Calculated properties

Compound, Space group, Functional, Hole effective mass (harmonic mean over directions) [m₀]
tetragonal HgZnCuBTe4, "I-4, #82", AM05+U, 0.154